{"compound": "zinc metastannate", "space_group": "R32, #155", "system": "initial space group R3", "method": "SevenNet-l3i5 (machine-learned potential)", "formation energy from the elements [eV per atom]": -1.50}
{"compound": "ordered In0.75Al0.25N", "space_group": "Cm, #8", "system": "(001) plane strained biaxially by +0.75%", "method": "DFT (r2SCAN)", "cell volume per atom [Å3/atom]": 14.3}
{"compound": "Heusler FeNi2Si", "space_group": "Fm-3m, #225", "method": "SevenNet-l3i5 (machine-learned potential)", "softest optical mode frequency at q = 0 (negative if unstable) [cm-1]": 138.2}
{"compound": "BaSnNb2O6", "space_group": "P4/mmm, #123", "system": "at a pressure of 10 GPa", "method": "DFT (r2SCAN)", "calculated bandgap energy [eV]": 0.00}